DFT results

| formula | symmetry | method | modulus of rigidity (Hill average) [GPa] | VRH Young's modulus [GPa] | elastic constant C11 [GPa] | elastic constant C12 [GPa] | elastic constant C13 [GPa] | elastic constant C33 [GPa] |
|---|---|---|---|---|---|---|---|---|
| ScCuIn | P-62m | MACE-MPA-0 (machine-learned potential) | 35.39 | 93.47 | 146.0 | 46.86 | 80.64 | 86.80 |